Computed values

* rhombohedral YOF (R-3m), n-type carriers: r2SCAN + SOC highest power factor over relaxation time (300 K) 18 ×10¹⁰ W/(m K² s), highest power factor over relaxation time (600 K) 34 ×10¹⁰ W/(m K² s), highest power factor over relaxation time (900 K) 47 ×10¹⁰ W/(m K² s)
* SnO (Pmn2_1), T/K = 300: r2SCAN+rVV10 median speed (heat carriers along the best direction) 2.4 km/s, median lifetime (heat carriers along the best direction) 42 ps
* Li5ReO6 (C2/m): DFT-r2SCAN formation energy -2.15 eV/atom
* Ag3TaSe3S (R3m): r2SCAN+rVV10 rms displacement at 298 K (S, c) 0.125 Å, rms displacement at 298 K (S, perpendicular to c) 0.161 Å
* Ac2SiI2 (R-3m): r2SCAN+rVV10 (remark: without LO-TO splitting) highest zone-center phonon 259 cm-1
* Cs2SiS3 (C2/m), at 300 K: r2SCAN+rVV10 lattice thermal conductivity within one 100 nm grain (a) 0.51 W/(m K), lattice thermal conductivity within one 100 nm grain (b) 0.71 W/(m K), lattice thermal conductivity within one 100 nm grain (c) 0.44 W/(m K)
* Rb4CaBr6 (R-3c): DFT-HSE06 electronic permittivity 2.62, refractive index 1.62, birefringence 0.002, reflectance below the gap 0.056, electronic polarisability 33.7 Å³ per formula unit
* K3Lu(PO4)2 (P2_1/m): DFT-r2SCAN rms displacement along one axis at 0 K (K) 0.060 Å, rms displacement along one axis at 0 K (Lu) 0.031 Å, rms displacement along one axis at 0 K (P) 0.041 Å, rms displacement along one axis at 0 K (O) 0.063 Å
* InSeS (P2_1/c), p-type transport: r2SCAN + SOC Seebeck coefficient at 300 K (doping 1e+18 per cm³) 583 μV/K, Seebeck coefficient at 300 K (doping 1e+19 per cm³) 385 μV/K, Seebeck coefficient at 300 K (doping 1e+20 per cm³) 192 μV/K, Seebeck coefficient at 300 K (doping 1e+21 per cm³) 69 μV/K
* NbPt2 (Immm): PBEsol + SOC resistivity at 300 K (a) 7.6 μΩ cm, resistivity at 300 K (b) 14 μΩ cm, resistivity at 300 K (c) 42 μΩ cm
* BaAu2GeSe2S2 (C2), T/K = 600: r2SCAN+rVV10 median speed (heat carriers along the worst direction) 0.85 km/s, median lifetime (heat carriers along the worst direction) 6.3 ps
* CaAuSn (Imm2): PBEsol + SOC plasma energy 3.4 eV, root mean square Fermi speed 0.59 ×10⁶ m/s, states of both spins at Fermi level 0.30 per eV per atom, electron phonon coupling lambda 0.27, transport electron phonon coupling 0.28, phonon energy below which half of the transport coupling lies 8.3 meV